{"compound": "gas-phase dissociative ionization e⁻ + SiMe4 → SiMe3⁺ + CH3 + 2 e⁻", "method": "PBE0-D3(BJ)//ωB97X-D3(BJ)", "remark": "not checked against measurements", "thermochemical threshold Eth(0 K) [eV]": 10.03}
{"compound": "elementary step CHCHO* + * → CHCO* + H* on Mo(111)", "method": "harmonic transition-state theory on r²SCAN+rVV10//rev-vdW-DF2", "remark": "the same calculation in rev-vdW-DF2 missed its lab check on barriers", "base-10 logarithm of the forward reaction rate constant in s⁻¹ at 200 °C": 9.9, "base-10 logarithm of the forward reaction rate constant in s⁻¹ at 300 °C": 10.4, "base-10 logarithm of the forward reaction rate constant in s⁻¹ at 400 °C": 10.7, "log10 of the reverse rate constant in s⁻¹ at 300 °C, per site at unit coverages": 4.0}
{"compound": "rhombohedral AlF₃", "method": "rev-vdW-DF2", "d_min(Al-F) [Å]": 1.818, "shortest F-F interatomic distance [Å]": 2.571}
{"compound": "the aqueous equilibrium [Al(H2O)6]³⁺ + C6H4NO2⁻ ⇌ [Al(C6H4NO2)(H2O)4]²⁺ + 2 H2O", "system": "ligand, in any protonation state: picolinate", "method": "r²SCAN-D4/SMD//B3LYP-D4 with 12 explicit outer waters", "remark": "the same calculation in ωB97M-V/SMD missed its lab check; the method's mean absolute error on like measurements is 1.9 log units", "binding constant expressed as log10 K at 25 °C": 6.5}
{"compound": "bare Mo(110) vs. a-SiO₂ (4.1 OH/nm²)", "system": "initial uptake of MoCl5 after the inhibitor 1-hexyne (100 Pa; a full layer wherever it stays), precursor partial pressure 10 Pa", "method": "transition-state theory on r²SCAN+rVV10 (no better than guessing on published processes)", "remark": "this method missed its lab check on sticking probabilities; first steps on ideal surfaces, not a film's selectivity; one patch of a glass that a learned potential made; the slab has a lower form; this approach missed its lab check on selectivity; uptake on Mo(110) may be too low; uptake on SiO2 may be too low", "lg of the substrate-to-substrate uptake rate ratio, Mo(110) divided by SiO₂, T = 250 °C": -24.8, "lg of the substrate-to-substrate uptake rate ratio, Mo(110) divided by SiO₂, T = 400 °C": -19.4, "lg of the substrate-to-substrate uptake rate ratio, Mo(110) divided by SiO₂, T = 550 °C": -16.0}
{"compound": "clean TiN(100)", "system": "reaction InCp → C5H4In* + H* (by C-H scission, on the surface's metal atoms; InCp = (cyclopentadienyl)indium), surface cell area 1.16 nm²", "method": "r²SCAN+rVV10", "remark": "not checked against measurements; its electronic state is in doubt", "ΔE, separated reactants → adsorbed products [eV]": -0.07}
{"compound": "scandium-doped zinc blende GaN, 41.7 at.% on the cation sublattice", "system": "σ = 0, single SQS configuration, Ga₂₈Sc₂₀N₄₈", "method": "DFT (r2SCAN)", "remark": "not checked against measurements", "relative energy with respect to the wurtzite phase [meV per formula unit]": 30.5}
{"compound": "wurtzite Ga0.75Sc0.25N with La on 2.08% of the cation sites", "system": "stress-free, one quasi-random Ga35Sc12LaN48 cell, lowest unconstrained path found for polarization reversal in 48 formula units", "method": "r²SCAN+rVV10", "remark": "not checked against measurements", "polarization switching barrier [meV per formula unit]": 96.2}
{"compound": "model of the native oxide film on cobalt, wurtzite CoO(0001) with bridging OH at a surface density of 5.7 nm⁻²", "system": "bis(ethylcyclopentadienyl)ruthenium adsorbed on a full inhibitor layer of aniline (bound by aniline + OH* → C6H6N* + H2O; 3.6 per nm²), surface cell area 1.40 nm²", "method": "optB88-vdW//r²SCAN+rVV10", "remark": "not checked against measurements; this method nearly closes the oxide's gap", "adsorption energy of the intact molecule, negative when bound [eV]": -0.96}
{"compound": "bare W(110)", "system": "reaction [C5H14NSi]* + HfCp2Cl2 → Cl* + [C5H14NSi]Hf(C5H5)2Cl* (HfCp2Cl2 = dichlorobis(cyclopentadienyl)hafnium) at a full inhibitor layer of (dimethylamino)trimethylsilane (bound by SiMe3(NMe2) → SiC5H14N* + ½ H2; 2.0 per nm²), 1.48 nm² cell", "method": "r²SCAN+rVV10", "remark": "not checked against measurements", "ΔE, separated reactants → adsorbed products [eV]": 0.21}
{"compound": "amorphous In-Ga-Zn oxide (In:Ga:Zn = 2:2:1)", "system": "Ga atom (bonded to 4 O; 2.42 Å from the defect) at interstitial H (charge +1; as a hydroxyl; nearest metals Ga at 2.4 Å, Ga at 2.4 Å, In at 2.9 Å, In at 3.1 Å and Ga at 3.1 Å)", "method": "LAK on r²SCAN geometries", "remark": "such values missed their lab check; a learned potential made the glass", "⁷¹Ga quadrupole coupling constant (C_Q) [MHz]": -22.0}
{"compound": "Si(100)-(2×1), with one H on each dimer atom", "system": "reaction Si-H* + RuCpEt(CO)2 → Si-Ru(C5H5)(CO)2* + C2H6 (RuCpEt(CO)2 = dicarbonyl(cyclopentadienyl)(ethyl)ruthenium), 1.18 nm² cell, gas at 10 Pa", "method": "transition-state theory on rev-vdW-DF2//r²SCAN+rVV10", "remark": "this method missed its lab check on sticking probabilities; a lower path may exist; with estimated vibrations", "log10(net TOF / s⁻¹) at 150 °C, without competing reactions": -18.0, "log10(net TOF / s⁻¹) at 250 °C, without competing reactions": -14.6, "log10(net TOF / s⁻¹) at 350 °C, without competing reactions": -12.3, "log10(net TOF / s⁻¹) at 450 °C, without competing reactions": -10.5}